ScNiAl(301) slab (Imma), NM calculation
functional: r2SCAN
surface energy γ: 1.75 J/m^2

CuNiO2 (R-3m)
functional: r2SCAN
shear elastic modulus: 44 GPa
Young's modulus E: 121 GPa